DFT results

| formula | system | functional | remark | largest free energy barrier at 25 °C measured from the reactants or any preceding minimum [kJ mol⁻¹] | lg(k/s⁻¹) per bond from Eyring theory at 25 °C and c(etchant) = 1 mol/L |
|---|---|---|---|---|---|
| the aqueous cleavage of the Si-O bond of Si(OH)3-OHf(OH)3 (a cluster model of a silicate of Hf) by F⁻ | 3 further explicit waters, etchant at 1 mol/L, associative path | r²SCAN-D4/SMD//B3LYP-D4 | this method missed its lab check; the metal has fewer neighbors than in many solids, so may react far more easily than its film; the metal may hold too few waters; forms with a further bridge, which can be much lower, were left out | 55.2 | 3.1 |
| F⁻ attack on a Zr(OH)F2-OZr(OH)3 cluster representing ZrO2 with Zr–O bond rupture in aqueous medium | 3 added explicit waters, c(etchant) = 1 mol/L, via initial addition of the new group to the metal | LC-ωPBE-D3(BJ)/SMD//B3LYP-D4 | this method missed its lab check; the metal has fewer neighbors than in many solids, so may react far more easily than its film; the metal may hold too few waters; ωB97M-V's barriers on metals are below measured ones; forms with a further bridge, which can be much lower, were left out | 66.4 | 1.2 |